DFT results

crystal, symmetry, system, functional, result
tetragonal TaAlSr2O6, "P4/mmm, tetragonal", under +2.4% shear between [001] and [100], DFT-PBE, elastic strain energy 2.436 meV per atom; shear stress τ 2.621 GPa
Mo2S3Se, P-3m1, +1% biaxial strain in the (0001) plane, MACE-MPA-0+D3(BJ) (machine-learned potential), elastic strain energy 3.669 meV per atom; mean in-plane normal stress in the tension-positive convention 3.106 GPa
tetragonal TiNbSr2O6, "P4/mmm, tetragonal", +3% (110) biaxial strain, DFT-PBEsol, elastic strain energy 21.56 meV per atom; mean in-plane normal stress in the tension-positive convention 9.075 GPa
monoclinic TaScLi2S4, "P2/m, monoclinic", +3% [010] uniaxial strain, PET-MAD-S 1.6 (machine-learned potential), elastic strain energy 5.745 meV per atom; axial stress under uniaxial loading (tensile positive) 3.628 GPa